Calculated properties

* yttrium monoaluminate (space group Imma): DFT-PBEsol computed Eg 4.3 eV
* ordered Hf0.5Zr0.5NbO4 (space group C2/m): WC computed Eg 0.0 eV